When a Pca2_1 ZrO<sub>2</sub> (001) slab in vacuum (6 cation layers) (polar along c, 1×2 in-plane supercell, 2 ion pairs adsorbed (OH⁻ on the positive side, H⁺ on the negative side), 2 substitutional scandium on zirconium sites and 1 oxygen vacancy per 53 Å² supercell, dopants in the cation plane nearest the positive polar surface) is calculated with r2SCAN+rVV10 (remark: not checked against measurements; includes a lasting rearrangement of the host), the average effective coordination number (ECN) of scandium atoms is 5.8, the average bond length d<sub>avg</sub> at the Sc site is 2.117 Å, the mean Sc Bader charge is 2.10 e, the min. Sc–Sc pair distance is 3.34 Å, the minimum Sc–oxygen vacancy separation is 3.92 Å and the average change in the vectors between bonded atoms far from any dopant is 0.09 Å.